When LaY2Ga6 [R-3m] is calculated with SevenNet-0 (machine-learned potential), the bulk modulus is 72 GPa.